Computed values

Crystal; Space group; Case; Theory; Ionization potential [eV]
sodium zinc antimonide (NaZnSb); P4/nmm, tetragonal; (100) slab, thickness t = 11.0 Å; WC; 3.36